At the HSE06 level, Zn2WO4(SeO3) (P21, #4) shows a calculated band gap of 5.84 eV.